First-principles data

NbAl3 (space group I4/mmm), D022 structure, in shear on (110) along [1-11], other stresses relaxed; DFT (PBEsol); τ_true at shear strain γ = 1.4%: 1.38 GPa; τ_true at shear strain γ = 3.5%: 3.42 GPa; τ_true at shear strain γ = 7%: 6.72 GPa; τ_true at shear strain γ = 10.5%: 9.74 GPa; τ_true at shear strain γ = 14%: 12.3 GPa; τ_true at shear strain γ = 17.5%: 14.1 GPa
ScN (space group Fm-3m), in shear on (110) along [1-10], other stresses relaxed; r2SCAN meta-GGA (remark: past the first instability in r2SCAN); τ_true at shear strain γ = 7%: 10.2 GPa; τ_true at shear strain γ = 10.5%: 14.4 GPa; τ_true at shear strain γ = 14%: 17.8 GPa; τ_true at shear strain γ = 17.5%: 20.4 GPa; τ_true at shear strain γ = 21%: 22.0 GPa; τ_true at shear strain γ = 24.5%: 22.9 GPa
tetragonal TiAl (space group P4/mmm, #123), L10 phase, relaxed shear along [1-10] on the (110) plane; RPBE; τ_true at shear strain γ = 1.4%: 0.58 GPa; τ_true at shear strain γ = 3.5%: 1.38 GPa; τ_true at shear strain γ = 7%: 2.59 GPa; τ_true at shear strain γ = 10.5%: 3.87 GPa; τ_true at shear strain γ = 14%: 5.09 GPa; τ_true at shear strain γ = 17.5%: 6.05 GPa
hexagonal HfB2 (space group P6/mmm, #191), AlB2 structure, sheared on the (0001) plane in the [2-1-10] direction, all other stresses zero; DFT (PBEsol); τ_true at shear strain γ = 1.4%: 3.87 GPa; τ_true at shear strain γ = 3.5%: 9.61 GPa; τ_true at shear strain γ = 7%: 18.7 GPa; τ_true at shear strain γ = 10.5%: 26.9 GPa; τ_true at shear strain γ = 14%: 33.8 GPa; τ_true at shear strain γ = 17.5%: 39.2 GPa
cubic NbN (space group Fm-3m, #225), fully relaxed (001)[100] shear deformation; DFT (PBEsol) (remark: in r2SCAN the structure is unstable, or nearly so, even before it's strained); τ_true at shear strain γ = 1.4%: 1.00 GPa; τ_true at shear strain γ = 3.5%: 2.81 GPa; τ_true at shear strain γ = 7%: 5.75 GPa; τ_true at shear strain γ = 8.8%: 6.83 GPa; τ_true at shear strain γ = 10.5%: 7.80 GPa; τ_true at shear strain γ = 11.4%: 8.02 GPa
GaAs (space group F-43m), ordered alloy with Mn on 1 of 8 Ga sites, neutral Ga7MnAs8 cell of symmetry F-43m, in shear on (111) along [11-2], other stresses relaxed; DFT (PBEsol); τ_true at shear strain γ = 1.4%: 0.36 GPa; τ_true at shear strain γ = 3.5%: 0.87 GPa; τ_true at shear strain γ = 7%: 1.63 GPa; τ_true at shear strain γ = 10.5%: 2.30 GPa; τ_true at shear strain γ = 14%: 2.90 GPa; τ_true at shear strain γ = 17.5%: 3.43 GPa
cubic AlSb (space group F-43m, #216), fully relaxed (111)[1-10] shear deformation; r2SCAN meta-GGA; τ_true at shear strain γ = 1.4%: 0.37 GPa; τ_true at shear strain γ = 3.5%: 0.93 GPa; τ_true at shear strain γ = 7%: 1.83 GPa; τ_true at shear strain γ = 10.5%: 2.67 GPa; τ_true at shear strain γ = 14%: 3.41 GPa; τ_true at shear strain γ = 17.5%: 4.05 GPa
SiO2 (space group P41212), α-cristobalite structure, in shear on (010) along [100], other stresses relaxed; DFT (PBEsol); τ_true at shear strain γ = 21%: 5.14 GPa; τ_true at shear strain γ = 24.5%: 5.94 GPa; τ_true at shear strain γ = 28%: 6.74 GPa; τ_true at shear strain γ = 31.5%: 7.63 GPa; τ_true at shear strain γ = 35%: 8.53 GPa; τ_true at shear strain γ = 38.5%: 9.55 GPa
Pd2Si (space group P-62m), Fe2P-type structure, in shear on (01-10) along [0001], other stresses relaxed; RPBE (remark: past the first instability in r2SCAN); τ_true at shear strain γ = 10.5%: 8.62 GPa; τ_true at shear strain γ = 14%: 10.6 GPa; τ_true at shear strain γ = 15.8%: 11.3 GPa; τ_true at shear strain γ = 16.7%: 11.5 GPa; τ_true at shear strain γ = 17.5%: 11.3 GPa; τ_true at shear strain γ = 17.9%: 10.9 GPa
orthorhombic Ag3Sn (space group Pmmn, #59), D0a, axes ordered b < c < a, shear system (001)[010] with the remaining five stress components relaxed; r2SCAN meta-GGA; τ_true at shear strain γ = 1.4%: 0.43 GPa; τ_true at shear strain γ = 3.5%: 1.05 GPa; τ_true at shear strain γ = 7%: 1.89 GPa; τ_true at shear strain γ = 8.8%: 2.19 GPa; τ_true at shear strain γ = 10.5%: 2.40 GPa; τ_true at shear strain γ = 12.2%: 2.47 GPa